At the r2SCAN+SOC level, WP₄ (space group C2/c, No. 15) shows an electronic density of states near the Fermi level (within about 0.2 eV) of 0.087 states/eV per atom.

According to BEEF-vdW, MnP-type PdSi (space group Pnma) has an electronic density of states near the Fermi level (within about 0.4 eV) of 0.283 states/eV per atom.

At the r2SCAN+D3(BJ) level, a 2D sheet of InBiS (space group C2/m, No. 12) (2 monolayers) shows an electron affinity (EA) of 3.71 eV.

According to PET-MAD-S 1.6 (machine-learned potential), AgBiSTe (space group P4/nmm, No. 129) (remark: without LO-TO splitting) has a maximum zone-center phonon frequency (no LO-TO splitting) of 292 cm⁻¹.